We ran PBEsol on Ca substituting for Hg in stannite Cu2HgGeS4 (I-42m) (1 in 4) and found that its theoretical gap between filled and empty levels is 0.126 eV and its theoretical widest gap near the Fermi level is 0.285 eV. Experiment gives undoped Cu2HgGeS4 (high-temperature orthorhombic, Pmn21) a band gap of 1.6 eV.
When Te-site Cl (Cl_Te) (site 3 of 6) in MgCd₂Zn₃Te₆ (Pmm2, No. 25) (1 in 12) is calculated with HSE06, the theoretical gap between filled and empty levels is 0.000 eV.
We ran HSE06 on Ge5Si5C2 (P3m1) and found that its theoretical gap between filled and empty levels is 0.000 eV.
We ran PBEsol on a neutral Ga vacancy defect (Vac_Ga) (site 1 of 7) in Ga₇AlN₅P₃ (Pm, No. 6) (32-atom cell) (remark: doubtful: the moment doesn't fit the electron count, so bands are partly filled on this k-mesh) and found that its theoretical gap between filled and empty levels is 0.000 eV.
We ran HSE06 on a neutral Ti vacancy (site 1 of 2) in HfTi2SiO8 (P2) (24-atom cell) and found that its theoretical gap between filled and empty levels is 1.392 eV, its net spin moment of the cell is 4 μB and its largest spin moment on one atom is 0.722 μB.
We ran HSE06 on a neutral As vacancy (site 1 of 2) in TaNb5As2P4 (P1) (48-atom cell) and found that its theoretical gap between filled and empty levels is 0.000 eV.
We ran LDA on a neutral Ga-on-P antisite (Ga_P) (next to 2 Al and 2 Ga) in Ga₅Al₃P₂As₆ (Pm, No. 6) (32-atom cell) and found that its theoretical gap between filled and empty levels is 0.000 eV.
We ran LDA on a neutral In-on-Sb antisite (In_Sb) (next to 3 Ga and 1 In) in InGa₇P₆Sb₂ (Pm, No. 6) (32-atom cell) and found that its theoretical gap between filled and empty levels is 0.000 eV.
We ran r2SCAN on Mg-site Bi (Bi_Mg) in magnesium tetraboride (Pnma, No. 62) (1 in 8) and found that its theoretical gap between filled and empty levels is 0.000 eV.
When Mo-site Hf (Hf_Mo) in MgMoN₂ (P6₃/mmc, No. 194) (25% Hf) is calculated with MS2, the theoretical gap between filled and empty levels is 0.000 eV.
When O-site P (P_O) (site 1 of 3) in brownmillerite Sr₂In₂O₅ (Ima2, No. 46) (1 in 20) is calculated with HSE06, the theoretical gap between filled and empty levels is 1.322 eV, the net spin moment of the cell is 1 μB and the largest spin moment on one atom is 0.374 μB.
We ran HSE06 on Cd substituting for Ta in TaAs (I41md) (25% Cd) and found that its theoretical gap between filled and empty levels is 0.000 eV.
We ran r2SCAN on Cu substituting for Zn (site 2 of 3) in Zn2SiO4-V (Imma) (1 in 8) and found that its theoretical gap between filled and empty levels is 0.784 eV.
We ran PBEsol on Cu substituting for Cr in WMo2Cr (F-43m) (1 in 8) and found that its theoretical gap between filled and empty levels is 0.000 eV.
We ran PBEsol on Al-site In (In_Al) in Ta₃Al₂C (P4₁32, No. 213) (1 in 8) and found that its theoretical gap between filled and empty levels is 0.000 eV.
When Au substituting for In in zinc-blende InSb (F-43m) (1 in 16) is calculated with BLYP, the theoretical gap between filled and empty levels is 0.000 eV.
We ran r²SCAN+D3(BJ) on a neutral Ta vacancy defect (Vac_Ta) in TaSe₂H (R3m, No. 160) (28-atom cell) and found that its theoretical gap between filled and empty levels is 0.000 eV.
We ran HSE06 on In-site Zn (Zn_In) in InAlB₂P₄ (Pmm2, No. 25) (1 in 4) and found that its theoretical gap between filled and empty levels is 0.000 eV.
We ran EV93 on MnFe₂Al (I4/mmm, No. 139) and found that its theoretical gap between filled and empty levels is 0.000 eV.
We ran GFN1-xTB (tight binding) on P-site Te (Te_P) in B₂NP (Pmc2₁, No. 26) (1 in 16) and found that its theoretical gap between filled and empty levels is 0.000 eV.
We ran SCAN+rVV10 on TlSe-type InGaTe₂ and found that its theoretical gap between filled and empty levels is 0.056 eV.
We ran r2SCAN on a neutral P vacancy defect (Vac_P) (site 3 of 4) in In₃Al₃P₄As₂ (P3m1, No. 156) (36-atom cell) and found that its theoretical gap between filled and empty levels is 0.000 eV.
We ran LDA on Te-site Cl (Cl_Te) (site 3 of 4) in Cd₃Hg₃S₂Te₄ (Pm, No. 6) (1 in 8) and found that its theoretical gap between filled and empty levels is 0.000 eV.
When a neutral As-on-Sb antisite (As_Sb) (site 2 of 4) in Ga₇BAs₄Sb₄ (P1, No. 1) (32-atom cell) is calculated with optB88-vdW (remark: doubtful: the k-points may have missed a band edge, or a crossing of bands), the theoretical gap between filled and empty levels is 0.108 eV.